O vacancy with 2 Al in place of 2 Hf beside it near the interface of monoclinic HfO2(001) on amorphous SiO2, defect depth 0.7 Å from interface 1, host m-HfO2 by HISS (remark: one site in one model; a metastable level in HSE06; the same calculation in HSE06 missed its lab check) → Fermi level above the monoclinic HfO2 VBM at which charge states +2 and +1 have equal formation energy 1.93 eV, Fermi level above the monoclinic HfO2 VBM at which charge states +1 and 0 have equal formation energy 1.71 eV, Fermi level above the monoclinic HfO2 VBM at which charge states -1 and -2 have equal formation energy 5.57 eV